(100) Pu2Rh2In surface [P4/mbm], t_film = 7.4 Å
functional: GGA-PBEsol
net magnetization: 2.0 μ_B/atom

Co3Si [I4/mmm]
functional: HSE06
calculated band gap: 0.0 eV
measured: Co3Si (phase not stated): band gap = 0 eV (metallic, no gap)

ordered Sn0.25Ge0.75S0.25Te0.75 [Pm]
functional: SG4
polycrystalline shear modulus in the Voigt-Reuss-Hill approximation: 29.11 GPa
Hill Young's modulus EH: 71.80 GPa
ν_VRH: 0.233
polycrystalline longitudinal elastic wave velocity vl: 3.704 km s⁻¹
transverse sound velocity vt of the polycrystalline aggregate: 2.185 km s⁻¹
elastic-constant Debye temperature TD: 244.7 K

(001) WRh3 surface [Pmmn], t_film = 14.2 Å
functional: HSE06
density of states within about 0.2 eV of the Fermi energy: 0.706 states/eV per atom

CaMg2Ir [Cmcm], Ag substituting for Mg, 1 in 16
functional: r²SCAN
density of states within about 0.4 eV of the Fermi energy: 0.400 states/eV per atom

Hg3SSe2 [Cmc21]
functional: Stillinger-Weber (force field)
V/N: 27 A^3/atom

SrRu2SiP [I4mm]
functional: r2SCAN+D3(BJ)-ATM
V/N: 18 A^3/atom

Sn6S2SeTe3 [C2/m], Po substituting for Te (site 2 of 2), 1 in 9
functional: r²SCAN
remark: doubtful: the cell's symmetry or starting geometry may have kept it from a lower structure
lattice parameter along the a axis: 7.539 Å
b-axis lattice constant: 13.01 Å
lattice parameter c: 7.479 Å
mean distance between the dopant and its 6 nearest neighbours: 3.201 Å
volumetric strain based on volume per atom: 0.325 %

Y8IrZn2 [C2/m], (110) surface, 14.5 Å film
functional: r²SCAN
vacuum work function: 3.1 eV

Ni2AuGa, thin (100)-oriented layer, thickness ≈ 9 Å, indices referred to the ordered cell, Pt substituted for the outermost Ni
functional: r²SCAN
density of states within about 0.2 eV of the Fermi energy: 0.476 states/eV per atom

VCu2 [P6/mmm], (10-10) surface, 17.9 Å film
functional: r2SCAN+rVV10
vacuum work function: 5.2 eV

(11-20) CdInPSe surface [R3m], t_film = 10.5 Å
functional: r²SCAN
VBM depth below vacuum: 5.7 eV

Hf2ZrNi4Ge2Si2 [Imm2]
functional: r²SCAN
bulk modulus K: 177 GPa

Ti2Pd2InSb [Fdd2], neutral Ti interstitial (Ti_i), periodic cell with 24 atoms
functional: r2SCAN+D3(BJ)-ATM
remark: doubtful: the moment doesn't fit the electron count, so bands are partly filled on this k-mesh
cell spin magnetic moment: 3.889 μ_B
largest local spin magnetic moment μ_spin: 1.391 μ_B

Pt3Se4 [R-3m], neutral Pt vacancy defect (Vac_Pt) (next to 6 Se), Se-rich limit, 28-atom supercell
functional: r2SCAN+rVV10
defect formation energy: 2.7 eV

zinc diarsenide [Pna21]
functional: r²SCAN
strong-absorption onset (α = 10 μm⁻¹): 1.883 eV
reflectance (589 nm): 38.78 %
optical constant n at 589 nm: 4.165
extinction coefficient at 589 nm: 0.732
optical constant n at 193 nm: 1.599
extinction coefficient at 193 nm: 2.492

(001) Ag2Te3 surface [Immm], t_film = 14.9 Å
functional: r²SCAN
average nearest-neighbor distance: 2.786 Å
extent of the slab's atomic coordinates along the surface normal: 13.99 Å
min. internuclear distance: 2.732 Å

AgNCO [P21/m], Pd-on-Ag substitution (Pd_Ag), on 1 of 8 sublattice sites
functional: TM
cell spin magnetic moment: 1 μ_B
largest local spin magnetic moment μ_spin: 0.658 μ_B

(100) CaRuCuSi2 surface [I-4m2], t_film = 6.0 Å
functional: HSE03
density of states within about 0.2 eV of the Fermi energy: 0.399 states/eV per atom

FeCu4S4 [I-42m], neutral Cu on the S site (Cu_S), 36-atom cell, chemical potentials of the pure elements
functional: SevenNet-0 (machine-learned potential)
defect formation energy: 2.2 eV

Ta3Sn [Pm-3n], V substituting for Ta, 1 in 24
functional: GGA-PBEsol
density of states within about 0.4 eV of the Fermi energy: 1.005 states/eV per atom

BaSrMgH6 [P3m1]
functional: HSE06
formation energy referenced to the P-3m1 phases of Ba2MgH6 and Sr2MgH6: 9.814 meV/atom

TaRu3Ge2 [P4/mmm]
functional: GGA-PBEsol
elastic modulus C33: 373.3 GPa
elastic modulus C44: 74.94 GPa
ν_VRH: 0.345
polycrystalline longitudinal elastic wave velocity vl: 5.468 km s⁻¹
transverse sound velocity vt of the polycrystalline aggregate: 2.657 km s⁻¹
elastic-constant Debye temperature TD: 367.8 K

zircon-type ScVO4 [I41/amd], Se substituting for V, 1 in 6
functional: r²SCAN
cell spin magnetic moment: 1 μ_B
largest local spin magnetic moment μ_spin: 0.166 μ_B

PtPd2Ag3 [P-3m1]
functional: HSE06
bulk modulus K: 137 GPa

Ca2Mg6Y [P6/mmm]
functional: TPSS
density of states within about 0.4 eV of the Fermi energy: 0.836 states/eV per atom

(110) copper(II) molybdate surface [Cmcm], t_film = 9.6 Å
functional: HISS
remark: doubtful: the cells may be in different spin or electronic states, so their differences needn't come from the stated change
largest local spin magnetic moment μ_spin: 0.742 μ_B

MgZn5O6 [P-4m2], neutral H in an interstitial position (H_i), 48-atom cell, chemical potentials of the pure elements
functional: vdW-DF2
remark: doubtful: it includes the strain energy of another functional's geometry
defect formation energy: 2.1 eV

(10-10) La3CoAl3Si2 surface [P-62m], t_film = 6.1 Å
functional: r2SCAN+rVV10
vacuum work function: 3.1 eV

Pt4GaSn [P4/mmm]
functional: HSE03
density of states within about 0.2 eV of the Fermi energy: 0.301 states/eV per atom

W3Cr [Fm-3m], (110) surface, 8.7 Å film
functional: LDA
surface energy: 3.6 J/m^2

(100) Ga5N2P3 surface [Imm2], t_film = 7.1 Å
functional: HSE06
calculated band gap: 2.3 eV